First-principles data

| Crystal | System | Functional | Remark | Segregation energy vs. lowest-energy bulk site in Mo (E_seg < 0: bound) [eV] |
|---|---|---|---|---|
| interstitial O at the asymmetric 48.9° grain boundary (1 -4 0)/(-10 -2 7) (Σ51) in bcc Mo | site ranked 102 of 121 from the most stable by a learned potential, 0.81 solute atoms per nm² | RPBE | not checked against measurements | -0.50 |